DFT results

At the mBEEF level, FePdNi (P-6m2) shows a heat of formation of -0.1 eV/atom.